Calculated properties

Calculations on UNa4O5 [I4/m, tetragonal] with r2SCAN meta-GGA yield a hole Frohlich coupling of 6.08 and a mean longitudinal polar phonon of 58 meV.